With rev-vdW-DF2, we obtain for the band of the Si-O stretch of OH bonded to Hf and Si (one mode per cell) at the reacting site after the step O-HfI3* + H2S → O-HfI2(SH)* + HI (earlier: HfI4 binds at O-H and loses I as HI) on Q³ α-cristobalite SiO₂(101) surface (4.9 SiOH nm⁻²) (1.6 nm² per periodic cell) (remark: the product may have lower forms) a mean length of the stretching bonds of 1.693 Å.